DFT results

Q: What does r2SCAN meta-GGA give for tetragonal FeAl5 [I4/mcm]?
A: The Bader partial charge averaged over Fe sites is -4.23 e and the Bader partial charge averaged over Al sites is 0.85 e.

Q: What does r2SCAN+rVV10 give for triclinic C6H16CoN10O8 [P-1]?
A: The Bader partial charge averaged over Co sites is 1.46 e, the Bader partial charge averaged over C sites is 1.25 e, the Bader partial charge averaged over O sites is -1.26 e, the Bader partial charge averaged over N sites is -0.64 e and the Bader partial charge averaged over H sites is 0.47 e.

Task: estimate the r2SCAN meta-GGA result for Ti3FeRu4 [P4/mmm].
Answer: Bader partial charge averaged over Ti sites 1.45 e, Bader partial charge averaged over Fe sites 0.52 e and Bader partial charge averaged over Ru sites -1.22 e

Task: estimate the r2SCAN meta-GGA result for Y2Sc5Ir3 [Cmc21].
Answer: Bader partial charge averaged over Y sites 1.47 e, Bader partial charge averaged over Sc sites 1.40 e and Bader partial charge averaged over Ir sites -3.31 e

Task: estimate the r2SCAN meta-GGA result for tetragonal Mn2RhIr9 [P4/mmm].
Answer: Bader partial charge averaged over Mn sites 1.02 e, Bader partial charge averaged over Rh sites 0.18 e and Bader partial charge averaged over Ir sites -0.25 e

Q: What does r2SCAN meta-GGA give for monoclinic BaSc2O4 [C2/c]?
A: The Bader partial charge averaged over Ba sites is 1.55 e, the Bader partial charge averaged over Sc sites is 2.05 e and the Bader partial charge averaged over O sites is -1.41 e.

Q: What does r2SCAN+rVV10 give for monoclinic Sr2ZnSbP [P21/m]?
A: The Bader partial charge averaged over Sr sites is 1.44 e, the Bader partial charge averaged over Zn sites is 0.15 e, the Bader partial charge averaged over Sb sites is -1.36 e and the Bader partial charge averaged over P sites is -1.67 e.

Task: estimate the r2SCAN meta-GGA result for tetragonal HfTiNi4Al2 [P4/mmm].
Answer: Bader partial charge averaged over Hf sites 1.54 e, Bader partial charge averaged over Ti sites 1.41 e, Bader partial charge averaged over Ni sites -1.44 e and Bader partial charge averaged over Al sites 1.40 e

Q: What does r2SCAN+U give for Zn2CoPoO6 [C2/c]?
A: The Bader partial charge averaged over Zn sites is 1.36 e, the Bader partial charge averaged over Co sites is 1.45 e, the Bader partial charge averaged over Po sites is 2.95 e and the Bader partial charge averaged over O sites is -1.18 e.

Q: What does r2SCAN+rVV10 give for monoclinic NiZr2Te4 [Cm]?
A: The Bader partial charge averaged over Ni sites is -0.12 e, the Bader partial charge averaged over Zr sites is 1.69 e and the Bader partial charge averaged over Te sites is -0.81 e.

Task: estimate the r2SCAN meta-GGA result for tetragonal CaHfO3 [P4mm].
Answer: Bader partial charge averaged over Ca sites 1.63 e, Bader partial charge averaged over Hf sites 2.67 e and Bader partial charge averaged over O sites -1.43 e

Q: What does r2SCAN meta-GGA give for Ba2PdGe6 [P-3m1]?
A: The Bader partial charge averaged over Ba sites is 1.29 e, the Bader partial charge averaged over Pd sites is -0.62 e and the Bader partial charge averaged over Ge sites is -0.33 e.

Q: What does r2SCAN+rVV10 give for hexagonal Rb3OsCl8 [P63mc]?
A: The Bader partial charge averaged over Rb sites is 0.87 e, the Bader partial charge averaged over Os sites is 1.71 e and the Bader partial charge averaged over Cl sites is -0.54 e.

Q: What does r2SCAN meta-GGA give for orthorhombic Ag5In3 [Cmmm]?
A: The Bader partial charge averaged over Ag sites is -0.18 e and the Bader partial charge averaged over In sites is 0.30 e.

Q: What does r2SCAN meta-GGA give for tetragonal RbTl2PaF8 [I-4m2]?
A: The Bader partial charge averaged over Rb sites is 0.92 e, the Bader partial charge averaged over Tl sites is 0.91 e, the Bader partial charge averaged over Pa sites is 3.28 e and the Bader partial charge averaged over F sites is -0.75 e.

Q: What does r2SCAN meta-GGA give for tetragonal Ti4Rh15Sn [P4/mmm]?
A: The Bader partial charge averaged over Ti sites is 1.57 e, the Bader partial charge averaged over Rh sites is -0.48 e and the Bader partial charge averaged over Sn sites is 0.88 e.